DFT results

Crystal & System & Method & Remark & Result \\
\hline
TiN(111), with a full layer of O in the places of the next N, and H on one O in three & reaction O-H* + Ru(PhEt)(Et-chd) → O-Ru(Et-chd)(PhEt·H)* (Ru(PhEt)(Et-chd) = (1-ethyl-1,4-cyclohexadiene)(ethylbenzene)ruthenium), 0.93 nm² cell & RPBE//r²SCAN+rVV10 & r2SCAN+rVV10 missed its lab check on barriers; a higher saddle may lie on the way; a structure isn't fully relaxed; crowded by its periodic images & activation barrier from the adsorbed state 1.70 eV; transition-state level, with the zero of energy at the separated reactants 2.20 eV \\
amorphous Si$_{3}$N$_{4}$, surface groups: 4.3 NH$_{2}$/nm² + 4.3 NH/nm² & reaction Mo(CO)6 → MoC6O6(NH2)* (in which the surface's Si-N bond parts, with what it took from the surface in brackets) at a full inhibitor layer of octylphosphonic acid (bound by OctPO3H2 + NH2* → PC8H18O3* + NH3; 4.3 per nm²), less one molecule per cell,, 1.16 nm² cell, gas at 10 Pa & transition-state theory on HSE06-D3(BJ)//r²SCAN+rVV10 & not checked against measurements; from a constrained structure, not a true saddle; its edge-sharing tetrahedra may be unusually reactive; one patch of a glass that a learned potential made; the final products' energy is unknown; the reference layer relaxed to a lower form; the slab has a lower form; with estimated vibrations & log10(net TOF / s⁻¹) at 150 °C, without competing reactions -48.8; log10(net TOF / s⁻¹) at 250 °C, without competing reactions -39.5; log10(net TOF / s⁻¹) at 350 °C, without competing reactions -33.2 \\
Mo(110) (clean surface) & reaction AlCl3 → AlCl3* (between the inhibitors) at a full inhibitor layer of butanethiol (bound by BuSH → C4H9S* + ½ H2; 5.9 per nm²), less one molecule per cell,, 1.54 nm² cell, gas at 10 Pa & transition-state theory on optB88-vdW//r²SCAN+rVV10 & not checked against measurements; from a constrained structure, not a true saddle; the top may be a constrained point on the way into the layer; with estimated vibrations & log10(net TOF / s⁻¹) at 150 °C, without competing reactions 0.0; log10(net TOF / s⁻¹) at 250 °C, without competing reactions 0.0; log10(net TOF / s⁻¹) at 350 °C, without competing reactions 0.0 \\
amorphous HfO2 with 6.7 OH per nm² & reaction C4H7O2* + H2O → nPrCOOH + OH* at a full inhibitor layer of butanoic acid (bound by nPrCOOH + OH* → C4H7O2* + H2O; 5.0 per nm²), 1.19 nm² cell & r²SCAN+rVV10 & one patch of a glass that a learned potential made; the saddle covers only an earlier part of the step; the saddle may be that of another motion; the top comes before the co-reactant splits & transition-state Bader charge of the reacting H atom 0.66 e \\
Ru(10-10) (clean surface) & reaction MoF6 → MoF5* + F*, 0.92 nm² cell, gas at 10 Pa & transition-state theory on r²SCAN+rVV10 & this method missed its lab check on sticking probabilities; r2SCAN+rVV10's magnetism here may be an artefact & log10(net TOF / s⁻¹) at 150 °C, without competing reactions 4.2; log10(net TOF / s⁻¹) at 250 °C, without competing reactions 4.2; log10(net TOF / s⁻¹) at 350 °C, without competing reactions 4.1; log10(net TOF / s⁻¹) at 450 °C, without competing reactions 4.1 \\
Cu(111) (clean surface) & reaction CCTBA → Co2(CO)5(C6H10)* + CO* (CCTBA = dicobalt hexacarbonyl tert-butylacetylene) at a full inhibitor layer of aniline (bound by aniline → C6H6N* + ½ H2; 5.4 per nm²), 1.48 nm² cell, gas at 10 Pa & transition-state theory on optB88-vdW//r²SCAN+rVV10 & not checked against measurements; a structure isn't fully relaxed; a surface atom is drawn up, over an unknown barrier; from a constrained structure, not a true saddle; its electronic state is in doubt; with estimated vibrations & Arrhenius activation energy referenced to the adsorbed state at 250 °C 1.86 eV; log10 of the first-order rate constant for reaction of the adsorbed species, in s⁻¹, at 250 °C -3.3; lg(r$_{f}$ / s⁻¹) per site, reverse reaction excluded, T = 250 °C -10.6 \\
Si(110):H with one Si–H bond per top-layer atom & reaction Si-H* + Si3H8 → Si-SiH2(SiH3)* + SiH4, 1.25 nm² cell, gas at 10 Pa & transition-state theory on rev-vdW-DF2//r²SCAN+rVV10 & this method missed its lab check on sticking probabilities; with estimated vibrations & log10 of the first-order rate constant for reaction of the adsorbed species, in s⁻¹, at 250 °C -10.7 \\
W(110) with a (2×1) overlayer of 0.5 ML O in threefold hollow sites & reaction MoCl5 → MoCl4* + Cl* at a full inhibitor layer of (dimethylamino)trimethylsilane (bound by SiMe3(NMe2) → SiC3H9* + C2H6N*; 1.2 per nm²), less one molecule per cell,, 1.70 nm² cell & rev-vdW-DF2//r²SCAN+rVV10 & not checked against measurements; from a constrained structure, not a true saddle & transition-state level, with the zero of energy at the separated reactants -2.49 eV; activation barrier from the adsorbed state 0.61 eV \\
amorphous SiO$_{2}$ film surface with an areal OH density of 4.1/nm² & bis(N,N'-diisopropylacetamidinato)manganese adsorbed on a full inhibitor layer of (dimethylamino)trimethylsilane (bound by SiMe3(NMe2) + H* → SiC3H9* + C2H7N; 2.8 per nm²), 1.45 nm² cell & transition-state theory on optB88-vdW//r²SCAN+rVV10 & not checked against measurements; one patch of a glass that a learned potential made; the slab has a lower form; with estimated vibrations & Arrhenius activation energy E$_{a}$,des for desorption of the intact molecule, T = 250 °C 1.18 eV; log10(k$_{des}$/s⁻¹) for molecular desorption at 150 °C 5.9; log10(k$_{des}$/s⁻¹) for molecular desorption at 250 °C 8.6; log10(k$_{des}$/s⁻¹) for molecular desorption at 350 °C 10.4 \\
Cu2O(100) with 5.6 bridging OH per nm² (a model of copper's native oxide), carrying the product of O-H* + CoCp2 → O-Co(C5H5)* + CpH & reaction Co(C5H5)* + H2 → CoH(C5H5)* + H* (with that H on an atom that held the fragment), 1.43 nm² cell, gas at 10 Pa & transition-state theory on rev-vdW-DF2//r²SCAN+rVV10 & not checked against measurements; a bond of the adsorbed molecule is much longer than in the gas; a spin crossing wasn't calculated; the precursor's own reaction is doubtful & Arrhenius activation energy referenced to the adsorbed state at 250 °C 0.68 eV; log10 of the first-order rate constant for reaction of the adsorbed species, in s⁻¹, at 250 °C 6.5; lg(r$_{f}$ / s⁻¹) per site, reverse reaction excluded, T = 250 °C -1.8 \\
amorphous Al$_{2}$O$_{3}$ with 7.2 OH per nm² on which Ru(chd)(CO)$_{3}$ has adsorbed as Ru(chd)(CO)$_{2}$* with release of CO & reaction Ru(chd)(CO)2* + H2 → Ru(chd)(CO)2(H2) (which leaves the surface), 1.11 nm² cell, gas at 10 Pa & transition-state theory on optB88-vdW//r²SCAN+rVV10 & not checked against measurements; one patch of a glass that a learned potential made; the saddle may be that of another motion; the slab has a lower form & Arrhenius activation energy referenced to the adsorbed state at 250 °C 0.68 eV; log10 of the first-order rate constant for reaction of the adsorbed species, in s⁻¹, at 250 °C 5.9; log10 of the reverse rate constant in s⁻¹ at 250 °C 9.2; log10 of the reaction probability per impingement at T = 250 °C -7.3 \\
amorphous MoO$_{3}$ surface bearing 4.1 OH groups per square nanometer, a model of the native oxide on Mo metal & reaction O-H* + Ru(tmm)(CO)3 → O-Ru(CO)3(tmm·H)* (Ru(tmm)(CO)3 = tricarbonyl(trimethylenemethane)ruthenium) at a full inhibitor layer of pyridine (bound by pyridine → C5H4N* + H*; 2.0 per nm²), 1.46 nm² cell & r²SCAN+rVV10 & not checked against measurements; a structure isn't fully relaxed; its electronic state is in doubt; one patch of a glass that a learned potential made & ΔE$_{rxn}$ (separated reactants → adsorbed products) -0.84 eV \\
wurtzite CoO(0001) with 5.7 bridging OH per nm² (a model of cobalt's native oxide) & reaction C6H11* + H2O → C6H12O + H* at a full inhibitor layer of 3-hexyne (bound by hexyne + H* → C6H11*; 2.8 per nm²), 1.40 nm² cell, gas at 10 Pa & transition-state theory on rev-vdW-DF2//r²SCAN+rVV10 & r2SCAN+rVV10 missed its lab check on layers' densities and losses; a higher saddle may lie on the way; a lower path may exist; includes a rearrangement of the surface; this method nearly closes the oxide's gap; with estimated vibrations & log10 of the first-order rate constant for reaction of the adsorbed species, in s⁻¹, at 250 °C -4.8 \\
bare WC(0001), ending in W & reaction MoO2Cl2 → MoO2Cl* + Cl*, 0.88 nm² cell, gas at 10 Pa & transition-state theory on r²SCAN+rVV10 & this method missed its lab check on sticking probabilities; a bond of the adsorbed molecule is much longer than in the gas; a lower, reacted state exists; a structure isn't fully relaxed; an upper limit; no saddle was found & log10(net TOF / s⁻¹) at 150 °C, without competing reactions 4.3; log10(net TOF / s⁻¹) at 250 °C, without competing reactions 4.2; log10(net TOF / s⁻¹) at 350 °C, without competing reactions 4.2; log10(net TOF / s⁻¹) at 450 °C, without competing reactions 4.1 \\
bare Ge(100), with buckled dimers (p(2×2)) & reaction PH2(tBu) → PH2* + tBu* (PH2(tBu) = (tert-butyl)phosphine), 1.28 nm² cell & rev-vdW-DF2//r²SCAN+rVV10 & not checked against measurements & ΔE$_{rxn}$ (separated reactants → adsorbed products) -1.33 eV \\